1. AlH3* on Co(0001): detailed balance with unit sticking on rev-vdW-DF2 (remark: this method missed its lab check on binding energies; some starts fell apart, so it may be short-lived) log10 of the desorption rate constant in s⁻¹ (200 °C) -9.2, log10 of the desorption rate constant in s⁻¹ (300 °C) -4.8, log10 of the desorption rate constant in s⁻¹ (400 °C) -1.7
2. one molybdenum atom incorporated on the nickel sublattice of NiSi at 0.1 Å below the Ni/Si-terminated (010) face, indexed with b < a < c: rev-vdW-DF2 height of Mo above the clean surface's top atoms 0.28 Å, displacement of Mo from the lattice site 0.51 Å, distance from Mo to the nearest Si 2.38 Å, distance from Mo to the nearest Ni 2.73 Å, Bader charge of Mo 0.18 e, largest displacement of a host atom 0.26 Å